r2SCAN+rVV10 run on slab model of the tetragonal HfO₂ (101) surface (P42/nmc, free-standing, 5 cation layers), hkl in the 3.6 × 3.6 × 5.2 Å cell setting, 3 HCl/45 Å² adsorbed on each face (remark: not checked against measurements; it may have no barrier to the lower form; only metastable) finished: specific surface energy (mean of both faces, relative to the crystal and free HCl at 0 K) = 0.05 J/m², energy measured from the monoclinic (P21/c) bulk and a reservoir of free HCl at 0 K = 141.1 meV per cation, E_ads per HCl on the clean slab (negative if exothermic) = -1.403 eV, excess energy over the most stable geometry identified for the same slab = 64 meV per cation
HSE06 on r2SCAN+rVV10 geometries run on freestanding ZrO₂ membrane with (110) faces and 6 cation layers, derived from the polar oIII polymorph (Pca2_1), polar axis along c, clean surfaces (remark: not checked against measurements) finished: specific surface energy (mean of both faces) = 1.51 J/m², energy above the bulk monoclinic (P21/c) polymorph = 648.1 meV per cation, total energy of the corresponding bulk phase relative to the bulk m-phase (P21/c) = 62.7 meV per cation, abs(E_vac(top face) − E_vac(bottom face)) = 0.01 eV